Formula; System; Functional; Remark; std. dev. of formation energy over sites, q = +2 [eV]; std. dev. of formation energy over sites, q = 0 [eV]
pair of H atoms in an O vacancy of amorphous InGaZnO₄ (cooling rate 3 K/ps); Fermi level at the conduction band minimum, against ½O2 and ½H2; HSE06; "a learned potential made the glass; not checked against measurements"; 0.45; 0.47